cubic HfPtNiIn (F-43m), (110) slab, 9.0 Å film
functional: PBEsol
electron work function: 4.3 eV

orthorhombic NbRuAu (Cmcm), (100) slab, 7.6 Å film
functional: HSE06
electron work function: 4.1 eV